Calculated properties

[HSE06 (partly with r²SCAN force constants) + T-matrix and Boltzmann transport] ZnInGaO4 (R3m), V on Zn's site, ordered model, charge +3, no free-carrier scattering, 1e20 defects/cm³, averaged over directions (remark: the same calculation in r2SCAN missed its lab check on dopants that give free carriers; the defect's scattering is probably a little low; the real, disordered material conducts heat much less well; probably a little high, from the phonon mesh): reduction in lattice thermal conductivity at room temperature = 32 %, increase in inverse thermal conductivity at room temperature = 18 m K/kW
[r²SCAN ΔSCF on r²SCAN+rVV10 geometries] bare Mo(110), Cl atom (bonded to Hf, and to 3 Mo of the surface; one of 2 alike) of intact adsorbed HfCp2Cl2, coverage 0.89 per nm² (remark: its lab check passed, but had no case like this; at best metastable, as a reacted form is lower): Cl 2p3/2 core-level binding energy (CLBE, Fermi-level reference, aligned to one measured peak) = 199.89 eV